{"compound": "MgBe₂S₃", "space_group": "Cc", "method": "r2SCAN+D4", "relative permittivity ε_r (electronic contribution, averaged over directions)": 4.551, "isotropically averaged refractive index n(λ → ∞)": 2.133}
{"compound": "Sc₂InAuO₆", "space_group": "P1̄", "method": "r2SCAN+D3(BJ)", "relative permittivity ε_r (electronic contribution, averaged over directions)": 5.287, "isotropically averaged refractive index n(λ → ∞)": 2.299}
{"compound": "Ac₂O₂Se", "space_group": "P3̄m1", "method": "DFT (r2SCAN)", "relative permittivity ε_r (electronic contribution, averaged over directions)": 4.735, "isotropically averaged refractive index n(λ → ∞)": 2.176, "birefringence (n_e − n_o)": 0.026}
{"compound": "KRbAl₂S₄", "space_group": "Pm", "method": "DFT-PBEsol", "relative permittivity ε_r (electronic contribution, averaged over directions)": 3.257, "isotropically averaged refractive index n(λ → ∞)": 1.805}